Simulation summary

Formula & System & Theory & Remark & Result \\
\hline
(101) surface of α-cristobalite SiO2 with an areal chlorine density of 4.9 nm⁻² & methoxo(methyl)bis(methylcyclopentadienyl)hafnium adsorbed, 1.63 nm² cell & r2SCAN+rVV10 & not checked against measurements & molecular adsorption energy (negative if bound) -0.63 eV \\
clean (111) surface of platinum & reaction C4H7O* + H2 → butanal + H* at a full inhibitor layer of butanal (bound by butanal → C4H7O* + ½ H2; 5.4 per nm²), 1.67 nm² cell, gas at 10 Pa & transition-state theory on r2SCAN+rVV10 & this method missed its lab check on layers' densities and losses; a barrierless path may exist; a higher saddle may lie on the way; an unconfirmed saddle; the loss may only thin the layer & log10 of the net rate per site in s⁻¹, ignoring competing reactions (150 °C) -3.1; log10 of the net rate per site in s⁻¹, ignoring competing reactions (250 °C) -2.0; log10 of the net rate per site in s⁻¹, ignoring competing reactions (350 °C) -1.3; log10 of the net rate per site in s⁻¹, ignoring competing reactions (450 °C) -0.7 \\
clean TiN(100) surface & tris(cyclopentadienyl)lanthanum adsorbed on a full inhibitor layer of aniline (bound by aniline → C6H6N* + ½ H2; 4.5 per nm²), 1.78 nm² cell, gas at 10 Pa & transition-state theory on rev-vdW-DF2//r2SCAN+rVV10 & not checked against measurements; its electronic state is in doubt; with estimated vibrations & log10 of the equilibrium fractional coverage by the intact molecule, ignoring reactions (250 °C) -7.8 \\
Mo(110) + (2×1)-O(3-fold hollow) at θ = 1/2 & reaction [C6H6N]* + Hf(NMe2)4 → NMe2* + [C6H6N]Hf(NMe2)3 (Hf(NMe2)4 = tetrakis(dimethylamido)hafnium) at a full inhibitor layer of aniline (bound by aniline → C6H6N* + ½ H2; 3.9 per nm²), 1.82 nm² cell & r2SCAN+rVV10 & not checked against measurements; from a constrained structure, not a true saddle & transition-state energy (relative to the separated reactants) 2.90 eV; activation barrier (from the adsorbed state) 3.71 eV \\
clean (110) surface of tungsten & reaction SiH2(NEt2)2 → SiH(NEt2)2* + H* (SiH2(NEt2)2 = bis(diethylamino)silane) at a full inhibitor layer of aniline (bound by aniline → C6H6N* + ½ H2; 2.7 per nm²), 1.48 nm² cell, gas at 10 Pa & transition-state theory on r2SCAN+rVV10 & not checked against measurements; assumes that the H is carried off; from a constrained structure, not a true saddle; the top may be a constrained point on the way into the layer; with estimated vibrations & log10 of the net rate per site in s⁻¹, ignoring competing reactions (150 °C) 0.4; log10 of the net rate per site in s⁻¹, ignoring competing reactions (250 °C) -0.2; log10 of the net rate per site in s⁻¹, ignoring competing reactions (350 °C) -0.5 \\
amorphous WO3, OH coverage 4.1 nm⁻² (native WOx model) & reaction C6H11* + H2O → C6H12O + H* at a full inhibitor layer of 3-hexyne (bound by hexyne + H* → C6H11*; 2.7 per nm²), 1.46 nm² cell & ωB97M-V//r2SCAN+rVV10 & r2SCAN+rVV10 missed its lab check on layers' densities and losses; one patch of a glass that a learned potential made & reaction energy (from the separated reactants to the adsorbed products) 0.04 eV; reaction energy (from the separated reactants to the separated products) 0.48 eV; desorption energy of the gaseous product 0.44 eV \\
Si(100)-(2×1) with H-Si-Si-H dimers versus OH-terminated amorphous SiO2 (4.1 groups/nm²) & initial uptake of bis(tert-butylimido)bis(dimethylamido)molybdenum with no inhibitor, precursor at 10 Pa & transition-state theory on rev-vdW-DF2//r2SCAN+rVV10 (no better than guessing on published processes) & this method missed its lab check on sticking probabilities; first steps on ideal surfaces, not a film's selectivity; one patch of a glass that a learned potential made; the slab has a lower form; this approach missed its lab check on selectivity; uptake on H-terminated Si may be too high; uptake on SiO2 may be too high & log10 of the uptake rate on H-terminated Si over that on SiO2 (250 °C) -5.9; log10 of the uptake rate on H-terminated Si over that on SiO2 (350 °C) -6.0 \\
Mo native oxide, modeled as a-MoO3 with 4.1 OH/nm² & reaction MoCl5 → MoCl4* + Cl* at a full inhibitor layer of (dimethylamino)trimethylsilane (bound by SiMe3(NMe2) + H* → SiC3H9* + C2H7N; 2.7 per nm²), 1.46 nm² cell, gas at 10 Pa & transition-state theory on r2SCAN+rVV10 & not checked against measurements; a product has no bond to the surface, and might desorb; an electron may have moved between the precursor and the surface; from a constrained structure, not a true saddle; its electronic state is in doubt; may be too low, as electrons probably enter the slab's coarsely sampled conduction band; one patch of a glass that a learned potential made; the product can fall back, so it assumes a further step that takes 1 s; with estimated vibrations & log10 of the net rate per site in s⁻¹, ignoring competing reactions (250 °C) -6.0; log10 of the net rate per site in s⁻¹, ignoring competing reactions (400 °C) -7.6; log10 of the net rate per site in s⁻¹, ignoring competing reactions (550 °C) -8.7 \\